Calculated properties

When the reaction [I]* + MoCl5 → Cl* + [I]MoCl4* at a full inhibitor layer of iodoethane (bound by EtI → C2H4* + I* + ½ H2; 2.7 per nm²) on bare W(110) (1.48 nm² cell) is calculated with optB88-vdW//r2SCAN+rVV10 (remark: not checked against measurements), the reaction energy before product desorption, relative to the separated reactants is -1.25 eV and the energy of the separated products relative to the separated reactants is 1.02 eV.